DFT results

At the optB86b-vdW on r2SCAN geometries level, interstitial V in RhSi (space group Pnma) (remark: not checked against measurements) shows a solution energy (against bulk V) of 2.94 eV. At the r2SCAN on r2SCAN+rVV10 geometries level, one H2 molecule in vitreous CaMgSi2O6 (lowest-energy solute site in one amorphous cell, centred 2.4 Å from the nearest atom of the solute-free host, minimum solute–host separation r(H–O) = 2.18 Å) (remark: not checked against measurements; a learned potential made the glass) shows a solution energy (from the free gas, negative if bound) of 0.11 eV. According to optB86b-vdW on r2SCAN geometries, Sb_N in titanium nitride (space group Fm-3m, no. 225) (remark: not checked against measurements) has a solution energy (against bulk Sb and N2) of 10.86 eV. At the r2SCAN+rVV10 level, one CO molecule in vitreous As2Se3 (lowest-energy solute site in one amorphous cell, centred 3.26 Å from the nearest atom of the solute-free host, minimum solute–host separation r(O–Se) = 3.35 Å) (remark: not checked against measurements; a learned potential made the glass) shows a solution energy (from the free gas, negative if bound) of -0.22 eV and a zero-point correction to the solution energy of 0.02 eV. At the PBEsol on r2SCAN geometries level, Cu_Si in titanium monosilicide (space group Pnma, no. 62) (remark: not checked against measurements) shows a solution energy (against bulk Cu and bulk Si) of 1.42 eV. According to r2SCAN meta-GGA, Mg_Nb in Nb4N3 (space group I4/mmm, no. 139) (lowest-energy inequivalent site, rich limits bounded by the elemental phases or spontaneous vacancy formation, competing compounds not considered) (remark: not checked against measurements) has a solution energy (Nb-rich, Mg from bulk Mg) of 0.09 eV and a solution energy (N-rich, Mg from bulk Mg) of -1.54 eV. At the RPBE on r2SCAN geometries level, Nb_Hf in hafnium carbide (space group Fm-3m, no. 225) (remark: not checked against measurements) shows a solution energy (against bulk Nb and bulk Hf) of 0.55 eV. At the r2SCAN meta-GGA level, P_i in amorphous W64B20N16 (largest-void insertion with ionic relaxation, mean of the per-site values) (remark: not checked against measurements; a learned potential made the glass) shows a solution energy (against bulk P) of -0.10 eV. According to PBEsol on r2SCAN geometries, Ga on Al's site in ScAl (space group Pm-3m) (remark: not checked against measurements) has a solution energy (against bulk Ga and bulk Al) of -0.30 eV. At the r2SCAN on r2SCAN+rVV10 geometries level, one Kr atom in OSG (SiCOH) with one methyl group per Si atom (modeled as Si22C22O33H66) (lowest-energy solute site in one amorphous cell, centred 2.14 Å from the nearest atom of the solute-free host, minimum solute–host separation r(Kr–H) = 2.91 Å) (remark: not checked against measurements; the glass is a bond-switching model) shows a solution energy (from the free gas, negative if bound) of 0.00 eV. According to PBEsol on r2SCAN geometries, Re_i in dititanium nitride (space group P42/mnm, no. 136) (remark: not checked against measurements; a lower, disordered structure isn't counted) has a solution energy (against bulk Re) of 6.02 eV. According to PBEsol on rescaled r2SCAN geometries, interstitial P in HfN (space group Fm-3m) (most stable site, P takes a site of N and pushes that atom out, P next to 1 N, host N displaced off the lattice sites, P taken from PH3 with release of H2) (remark: not checked against measurements; the small cell strains the interstitial, raising its energy) has a solution energy (without zero-point energy) of 6.29 eV and a solution energy (with zero-point energy from r2SCAN) of 6.15 eV. At the HSE06 on r2SCAN geometries level, Co_i in amorphous MgSiO3 (charge q = +1, E_F − E_VBM = E_g/2, mean of the per-cell minimum-energy sites) (remark: not checked against measurements; a learned potential made the glass; the glass settled further in some cells) shows a solution energy (against a free Co atom) of -2.85 eV. At the PBEsol on r2SCAN geometries level, Bi_N in vanadium nitride (space group P-6m2, no. 187) (chemical potentials bounded by the elemental phases or spontaneous vacancy formation, competing compounds not considered) (remark: not checked against measurements) shows a solution energy (V-rich, Bi from bulk Bi) of 11.40 eV and a solution energy (N-rich, Bi from bulk Bi) of 14.15 eV. According to r2SCAN on r2SCAN+rVV10 geometries, one CO molecule in vitreous GeS2 (lowest-energy solute site in one amorphous cell, centred 2.98 Å from the nearest atom of the solute-free host, minimum solute–host separation r(C–Ge) = 2.40 Å) (remark: not checked against measurements; a learned potential made the glass) has a solution energy (from the free gas, negative if bound) of -0.08 eV. At the r2SCAN+rVV10 on r2SCAN geometries level, a single Co interstitial in silicon-rich amorphous SiN:H with 13% H content (total cell charge 0, mean over cells of the lowest-energy site) (remark: not checked against measurements; the glass is a bond-switching model; the glass settled further in some cells) shows a solution energy (against bulk Co) of 1.16 eV and a solution energy (against a free Co atom) of -3.73 eV. According to HSE06 on r2SCAN geometries, an extra iridium atom in CH2-bridged organosilicate glass (SiCOH) with a CH2 bridge fraction of 0.25 (total cell charge 0, mean over cells of the lowest-energy site) (remark: not checked against measurements; the glass is a bond-switching model) has a solution energy (against a free Ir atom) of -2.82 eV. At the PBEsol on r2SCAN geometries level, Zn_Hf in hafnium diboride (space group P6/mmm, no. 191) (chemical potentials bounded by the elemental phases or spontaneous vacancy formation, competing compounds not considered) (remark: not checked against measurements; may not be converged with the cell's size) shows a solution energy (Hf-rich, Zn from bulk Zn) of 4.73 eV and a solution energy (B-rich, Zn from bulk Zn) of 1.50 eV. At the r2SCAN meta-GGA level, B_i in amorphous Ti38B25N37 (largest-void insertion with ionic relaxation, mean of the per-site values) (remark: not checked against measurements; a learned potential made the glass) shows a solution energy (against bulk B) of 0.37 eV. According to optB86b-vdW on r2SCAN geometries, Sn on Ta's site in TaC (space group Fm-3m) (remark: not checked against measurements) has a solution energy (against bulk Sn and bulk Ta) of 5.69 eV. According to r2SCAN meta-GGA, one Br atom captured by the Ta monovacancy in tantalum nitride (space group P-62m, no. 189) (symmetry-distinct Ta site of lowest energy, 6 Br–N and 1 Br–Ta contacts, vacancy creation included, Br2 gas and elemental Ta as reservoirs) (remark: not checked against measurements) has a solution energy (without zero-point energy) of 7.30 eV and a solution energy (with zero-point energy) of 7.32 eV. At the optB86b-vdW on r2SCAN geometries level, Y_Al in vanadium aluminum carbide (space group P63/mmc, no. 194) (remark: not checked against measurements) shows a solution energy (against bulk Y and bulk Al) of 2.07 eV. At the optB86b-vdW on r2SCAN geometries level, Mn_Al in niobium trialuminide (space group I4/mmm, no. 139) (lowest-energy inequivalent site, rich limits bounded by the elemental phases or spontaneous vacancy formation, competing compounds not considered) (remark: not checked against measurements) shows a solution energy (Nb-rich, Mn from bulk Mn) of 0.53 eV and a solution energy (Al-rich, Mn from bulk Mn) of 1.09 eV. At the PBEsol on r2SCAN geometries level, Bi_Ti in titanium trialuminide (space group I4/mmm, no. 139) (remark: not checked against measurements) shows a solution energy (against bulk Bi and bulk Ti) of 3.83 eV. According to PBEsol on r2SCAN geometries, Au_i in amorphous W39Si23N38 (largest-void insertion with ionic relaxation, mean of the per-site values) (remark: not checked against measurements; a learned potential made the glass; the glass settled further at some sites) has a solution energy (against bulk Au) of 0.30 eV. At the r2SCAN+rVV10 on r2SCAN geometries level, an extra Ga atom in amorphous SiO2 with one OH group per six Si (charge q = +1, E_F − E_VBM = E_g/2, mean of the per-cell minimum-energy sites) (remark: not checked against measurements; the glass is a bond-switching model) shows a solution energy (against bulk Ga) of 0.44 eV and a solution energy (against a free Ga atom) of -2.59 eV. At the RPBE on r2SCAN geometries level, Ge_Al in Ni2Al3 (space group P-3m1, no. 164) (lowest-energy inequivalent site) (remark: not checked against measurements) shows a solution energy (against bulk Ge and bulk Al) of 0.47 eV. At the r2SCAN meta-GGA level, Fe_Zr in zirconium diboride (space group P6/mmm, no. 191) (chemical potentials bounded by the elemental phases or spontaneous vacancy formation, competing compounds not considered) (remark: not checked against measurements; may not be converged with the cell's size) shows a solution energy (Zr-rich, Fe from bulk Fe) of 3.98 eV and a solution energy (B-rich, Fe from bulk Fe) of 0.78 eV. At the optB86b-vdW on r2SCAN geometries level, Ir_Ti in titanium diboride (space group P6/mmm, no. 191) (chemical potentials bounded by the elemental phases or spontaneous vacancy formation, competing compounds not considered) (remark: not checked against measurements; may not be converged with the cell's size) shows a solution energy (Ti-rich, Ir from bulk Ir) of 5.11 eV and a solution energy (B-rich, Ir from bulk Ir) of 1.82 eV. According to r2SCAN meta-GGA, Si_i in amorphous TiN (largest-void insertion with ionic relaxation, mean of the per-site values) (remark: not checked against measurements; a learned potential made the glass; the glass settled further at some sites) has a solution energy (against bulk Si) of 0.62 eV. According to r2SCAN meta-GGA, Os_Al in Mo3Al (space group Pm-3n, no. 223) (remark: not checked against measurements) has a solution energy (against bulk Os and bulk Al) of 1.65 eV. According to optB86b-vdW on r2SCAN geometries, Sn_Zr in zirconium carbide (space group Fm-3m, no. 225) (chemical potentials bounded by the elemental phases or spontaneous vacancy formation, competing compounds not considered) (remark: not checked against measurements) has a solution energy (Zr-rich, Sn from bulk Sn) of 5.09 eV and a solution energy (C-rich, Sn from bulk Sn) of 3.90 eV.